Computed values

Crystal; Space group; Method; Mean atomic volume [Å3/atom]
trigonal nitrogen trifluoride; P3̄; r2SCAN+rVV10; 13.3
tetragonal ZnBeTe₂; I4̄2d; r2SCAN+rVV10; 25.1
hexagonal Rb₂I₃O₈(IO₃); P6₃; HSEsol; 17.3
orthorhombic CsRbAl₆Ge₂Sb₄; Pmn2₁; HSE06; 27.6